compound, symmetry, functional, remark, result
Rb₂Sr₂TeO₆, C2/m, r²SCAN, -, magnitude of CQ(Sr) 81.2 MHz; highest NQR transition frequency for Sr 13.4 MHz; main component Vzz of the EFG tensor at Te 1.51 ×10²¹ V/m²; asymmetry parameter of the electric field gradient at Te 0.31
Li₂CaRuCl₈, P1̄, r2SCAN+rVV10 shifted to the HSE06 gap, -, refractive index approximately perpendicular to (001) at a wavelength of 589 nm 1.96; n(589 nm) at 6° from the a axis 2.18; principal refractive index at 589 nm (11° from b) 2.68
C₁₀H₁₆CoN₂O₄S₄, P2₁/c, HSE, -, calculated minimum direct band gap 3.85 eV
K2NpSbTe4, P2/m, r2SCAN+rVV10, -, ΔEf -1.01 eV per atom
Ca₁₁Ga₇, Fm3̄m, r²SCAN, -, mean atomic volume 28.6 A^3/atom
InAsSe₃S, P1, r2SCAN+rVV10 shifted to the HSE06 gap, -, RI (long-wavelength limit) 2.66; high-frequency dielectric constant 7.08; real part of the complex refractive index at 589 nm 3.00; birefringence in the long-wavelength limit 0.143; 589 nm birefringence 0.274; photon energy hν at the 1 per micron onset of direct absorption 2.47 eV
TiIn2, P4/mmm, r²SCAN, -, main component Vzz of the EFG tensor at Ti -0.09 ×10²¹ V/m²; asymmetry parameter of the electric field gradient at Ti 0.00; magnitude of CQ(Ti) 0.528 MHz; highest NQR transition frequency for Ti 0.113 MHz; main component Vzz of the EFG tensor at In -9.91 ×10²¹ V/m²; asymmetry parameter of the electric field gradient at In 0.00
PdCu₂Au₂Zn₂, C2/m, r²SCAN, -, average interband contribution to Im(ε) in the 800–2500 nm range 25
ordered Cs₀.₂₅Li₀.₇₅CaBr₃, Im3̄, r2SCAN+rVV10, -, n-type DOS effective mass 0.35 m0; CB effective density of states at room temperature 5.2e+18 cm⁻³; energy of the next conduction band above the lowest one 0.34 eV; effective mass of holes 2.3 m0; hole DOS effective mass 5.2 m0; effective DOS Nv (T = 300 K) 3e+20 cm⁻³
K₂Na₃InCl₆, C2/m, r2SCAN+rVV10, -, main component Vzz of the EFG tensor at K -1.27 ×10²¹ V/m²; asymmetry parameter of the electric field gradient at K 0.00; magnitude of CQ(K) 1.85 MHz; highest NQR transition frequency for K 0.924 MHz; main component Vzz of the EFG tensor at In -1.86 ×10²¹ V/m²; asymmetry parameter of the electric field gradient at In 0.37
LiCr₂N₃, Cmcm, HSE, -, calculated E_gap 0.00 eV
Ir₂TiAl, I4/mmm, r²SCAN, -, average Bader volume of Ir 21.8 Å3; average Bader volume of Ti 8.4 Å3; average Bader volume of Al 5.0 Å3
TbCd₃, Cmcm, r²SCAN, -, shear modulus G 24.3 GPa; elastic modulus 64.8 GPa; Poisson coefficient 0.33; density ρ 8.84 g/cc; K 62.9 GPa; universal elastic anisotropy index 2.3
Tl3Ce3NpS8, R-3m, r2SCAN+rVV10, -, main component Vzz of the EFG tensor at Tl -6.34 ×10²¹ V/m²; asymmetry parameter of the electric field gradient at Tl 0.02
Y3Ir3Ga, Cmcm, r²SCAN, -, 450 nm reflectance 44 %; 550 nm reflectance 49 %; 633 nm reflectance 56 %; 650 nm reflectance 57 %
Sm₃Bi₇, Immm, r2SCAN+rVV10, -, D(EF) with spin-orbit interaction 0.46 per eV per atom
TlZnSbSe₃, P2₁/m, r2SCAN+rVV10, -, average Bader volume of Tl 29.9 Å3; average Bader volume of Zn 13.8 Å3; average Bader volume of Sb 22.5 Å3; average Bader volume of Se 32.2 Å3
Ca6SbAs2I3, C2/m, r2SCAN+rVV10, -, ΔEf -1.59 eV per atom
RbNaRhCl₆, P312, r2SCAN+rVV10, -, largest local spin moment inside an integration sphere 0.59 μ_B
Na3Mn4F12, Im-3, r2SCAN+U, -, magnitude of CQ(Mn) 9.75 MHz; highest NQR transition frequency for Mn 2.92 MHz; main component Vzz of the EFG tensor at F 7.88 ×10²¹ V/m²; asymmetry parameter of the electric field gradient at F 0.19
FeON, I4/mmm, r²SCAN, -, average Bader volume of Fe 8.2 Å3; average Bader volume of O 11.3 Å3; average Bader volume of N 12.1 Å3
Ga₂Sn₃, I4/mmm, r²SCAN, -, dNN(Ga–Sn) 3.08 angstrom
Ni₃AlSi, C2/m, r²SCAN, -, bare intraband plasma frequency ħω_p 4.66 eV; lowest of the three principal unscreened plasma energies 3.98 eV; lowest volume plasmon energy Ep 19.63 eV; plasmonic FOM (−Re ε/Im ε) at 633 nm 0.26; opaque-surface solar absorptance α_sol 41 %; visible transmittance T_vis at a film thickness of 10 nm 36 %
MgMnNi2C, P4/mmm, r²SCAN, -, mean atomic volume 11.4 A^3/atom
RhPd₂PtGe₂, Pmc2₁, r²SCAN, -, ε2^inter(3 eV) 15; ε2^inter(5 eV) 8.4
La8SnSb3Te4, R-3m, r2SCAN+rVV10, -, mean atomic volume 34.5 A^3/atom
Nd3Tl, Pm-3m, r²SCAN, 4f levels left out, D(EF) with spin-orbit interaction 0.94 per eV per atom
Cs4B2S5, Cm, r2SCAN+rVV10 shifted to the HSE06 gap, -, RI (long-wavelength limit) 1.86; high-frequency dielectric constant 3.46; real part of the complex refractive index at 589 nm 1.92; birefringence in the long-wavelength limit 0.161; 589 nm birefringence 0.200; V-number 19
Tl₂PdF₆, P3̄m1, r²SCAN, -, shear modulus G 11.9 GPa; elastic modulus 31.9 GPa; Poisson coefficient 0.34; density ρ 7.30 g/cc; K 31.8 GPa; universal elastic anisotropy index 0.37
Y₄GaAl₁₂, Im3̄m, r²SCAN, -, first-neighbor distance r(Al–Al) 2.72 angstrom; dNN(Ga–Al) 2.72 angstrom; dNN(Y–Al) 3.08 angstrom
Li₃Ce₃PaS₈, R3̄m, r²SCAN, -, in-plane (ab) hole effective mass 16 m0
Ti₆Ir₇Al₁₆, Fm3̄m, r²SCAN, -, density ρ 7.78 g/cc